First-principles data

HSE06 hybrid DFT gives monoclinic (P21/c) Hf₀.₅Zr₀.₅O₂ with Al on 6.25% and Y on 6.25% of cation sites and compensating vacancies on 3.12% of O sites (stress-free, one quasi-random Hf14Zr14Al2Y2O62 cell) (remark: not checked against measurements) a direction-averaged optical permittivity of 4.22.
HSE06 hybrid DFT gives La–Sc co-doped polar o-phase Hf₀.₅Zr₀.₅O₂ (Pca2_1) with La on 6.25% and Sc on 6.25% of cation sites, compensated by vacancies on 3.12% of O sites (stress-free, one quasi-random Hf14Zr14La2Sc2O62 cell) (remark: not checked against measurements; the polar phase is strongly distorted) a direction-averaged optical permittivity of 4.46.
DFT-LDA gives polar orthorhombic (Pca21) ZrO2 with La on 6.25% of the cation sites and W on 3.12% of the cation sites (stress-free, one quasi-random Zr29La2WO64 cell) (remark: not checked against measurements) a direction-averaged optical permittivity of 5.55.
DFT (PBEsol) gives charge-compensated Mg-doped tetragonal HfO₂ (P42/nmc) with Mg on 3.12% of cation sites and vacancies on 1.56% of O sites (clamped to the polar phase's (001) plane at 0% biaxial strain, in its own lowest orientation, one quasi-random Hf31MgO63 cell) (remark: not checked against measurements; the tetragonal cell is distorted, and is tetragonal only on average) a direction-averaged optical permittivity of 5.04.
DFT-LDA gives HfO₂ (polar orthorhombic Pca2₁) doped with La on 18.8% of the cation sublattice and charge-balanced by vacancies on 4.69% of O sites (stress-free, one quasi-random Hf26La6O61 cell) (remark: not checked against measurements; the polar phase is strongly distorted) a direction-averaged optical permittivity of 5.04.
DFT-LDA predicts that charge-compensated Y-doped tetragonal HfO₂ (P42/nmc) with Y on 6.25% of cation sites and vacancies on 1.56% of O sites (clamped to the polar phase's (001) plane at -3% biaxial strain, in its own lowest orientation, one quasi-random Hf30Y2O63 cell) (remark: not checked against measurements) has a direction-averaged optical permittivity of 5.17.
r2SCAN meta-GGA gives tetragonal (P42/nmc) ZrO2 with Gd on 12.5% of the cation sites and F on 6.25% of the anion sites (stress-free, one quasi-random Zr28Gd4O60F4 cell) (remark: not checked against measurements; the tetragonal cell is distorted, and is tetragonal only on average) a direction-averaged optical permittivity of 4.82.
HSE06 hybrid DFT predicts that P42/nmc Y:ZrO₂ (6.25% Y on the cation sublattice, 1.56% compensating V_O on the O sublattice, dopants filling adjacent (010) cation planes in sequence, indexed in the polar-phase cell) (stress-free, Zr30Y2O63 cell) has a direction-averaged optical permittivity of 4.67.
r2SCAN meta-GGA gives La/Ta co-doped tetragonal HfO₂ (P42/nmc) with 3.12% La and 3.12% Ta on the cation sites (stress-free, one quasi-random Hf30LaTaO64 cell) (remark: not checked against measurements; the tetragonal cell is distorted, and is tetragonal only on average) a direction-averaged optical permittivity of 4.73.
DFT-LDA gives tetragonal (P42/nmc) HfO2 with Gd on 12.5% of the cation sites and Ta on 12.5% of the cation sites (stress-free, one quasi-random Hf24Gd4Ta4O64 cell) (remark: not checked against measurements; the tetragonal cell is distorted, and is tetragonal only on average) a direction-averaged optical permittivity of 5.25.
r2SCAN meta-GGA predicts that monoclinic (P21/c) ZrO2 with Be on 3.12% of the cation sites and compensating vacancies on 1.56% of the O sites (stress-free, one quasi-random Zr31BeO63 cell) (remark: not checked against measurements) has a direction-averaged optical permittivity of 4.77.
DFT-LDA gives yttrium-doped monoclinic HfO₂ (P21/c) with a dopant cation fraction of 12.5%, compensating oxygen vacancies at a site fraction of 3.12% and the dopants filling neighboring cation planes one by one along the polar phase's c direction (stress-free, Hf28Y4O62 cell) (remark: not checked against measurements) a direction-averaged optical permittivity of 4.86.